DFT results

Formula  Symmetry  Case  Method  Remark  Result
FeTlS2(100) slab  C2/m, No. 12  d_slab = 15.1 Å  DFT-PBEsol  not the ground state; doubtful  specific surface energy 0.24 J/m^2
Zr5P2Se4  C2/m  Hf substituting for Zr (site 1 of 3), 1 in 15  r²SCAN+D3(BJ)  -  lattice parameter a 6.373 Å; cell parameter along the b axis 3.679 Å; cell length c 19.47 Å; average bond length at the dopant site (6 nearest neighbors) 2.722 Å; change in average atomic volume -0.211 %
ordered In0.625Ga0.375Te0.25Se0.5S0.25  Pm, No. 6  -  HSE06+D3  -  mean atomic volume 28.6 Å3/atom
LiH4AsCO3  P21/c, No. 14  -  r²SCAN+rVV10  -  mean atomic volume 10.3 Å3/atom
La2Pd2In  P4/mbm  Ag substituting for Pd, 1 in 12  DFT-r2SCAN  -  substitution energy E_sub 1.12 eV
Y2Mg3Si3N8  Pm, No. 6  neutral Y interstitial, 32-atom supercell, elemental reference states  DFT-r2SCAN  -  formation energy E_f 2.68 eV
Ba2PdO3  Immm  (001) surface, 6.6 Å film  DFT-PBEsol  -  workfunction 2.33 eV
La2RhCo3As4  P-4m2  Sc substituting for La, 12.5% Sc  DFT-PBEsol  -  electronic DOS in a window of about ±0.4 eV centered on the Fermi energy 0.612 states/eV per atom; spin polarization near the Fermi level 5.03 %
AgMoZr6(100) slab  C2/m, No. 12  d_slab = 9.3 Å  DFT (LDA)  doubtful: it includes the strain energy of another functional's geometry  specific surface energy 1.77 J/m^2
AuLaO(11-20) slab  R-3m, No. 166  d_slab = 4.1 Å  r²SCAN+D3(BJ)-ATM  -  valence band maximum below the vacuum level 4.07 eV
Ta2Ti2C3(001) slab  C2/m, No. 12  d_slab = 10.4 Å  r²SCAN+SOC  -  computed band-gap energy 0.00 eV
Ga2InP2Sb(010) slab  Imm2, No. 44  d_slab = 6.2 Å  r²SCAN+rVV10  -  workfunction 4.74 eV
NiVGe(010) slab  Pnma, No. 62  d_slab = 5.4 Å  DFT-PBEsol  doubtful  electronic DOS in a window of about ±0.2 eV centered on the Fermi energy 1.007 states/eV per atom; spin polarization near the Fermi level 5.93 %; maximum local spin moment 1.453 Bohr magnetons
Au2RhIr3La4  Cm, No. 8  -  BLYP  doubtful: it includes the strain energy of another functional's geometry  ΔH_f -0.81 eV/atom
strontium oxyorthosilicate  P4/ncc, No. 130  substitutional In impurity at the Si site, 1-in-4 replacement  r²SCAN+rVV10  -  M_tot per cell 1 Bohr magnetons; maximum local spin moment 0.260 Bohr magnetons
Cu2Co(001) slab  P2/m, No. 10  d_slab = 6.2 Å  DFT-HSE06  -  computed band-gap energy 0.00 eV